Computed values

MgZnO2 in R-3m, (11-20) surface plane, t_film = 4.6 Å / DFT-LDA / electron affinity: 4.60 eV
Al2NP in P3m1, (11-20) surface, 10.5 Å film / DFT (PBE) / electron affinity: 4.06 eV
GaAl2P3 in Imm2, (010) surface plane, t_film = 17.4 Å / HSE06@PBE / electron affinity: 4.17 eV
Ga5P4As in Cm, (010) surface, 5.8 Å film / DFT (PBEsol) / electron affinity: 5.05 eV
MgTa2O6 in P4_2/mnm, (001) surface plane, t_film = 9.2 Å / HSE06@PBE / electron affinity: 4.28 eV
SnSiO4 in P2_1/c, (010) surface plane, t_film = 9.1 Å / PBEsol+D3 / electron affinity: 5.82 eV
WSSe in P-3m1, 2D slab, 2 layers thick / HSE06@PBE / electron affinity: 3.04 eV
HfTiO4 in I-4m2, (100) surface, 7.8 Å film / DFT (PBE) / electron affinity: 3.80 eV